DFT results

Calculations on the gas-phase addition reaction of OsO4 with HI giving OsO3(OH)I with ωB97X-D3(BJ) yield a Hirshfeld charge on the Os in the first reactant of 0.97 e, a H-I distance (reacting bond in the second reactant) of 1.61 Å and a H-I Mayer bond order (reacting bond in the second reactant) of 0.99.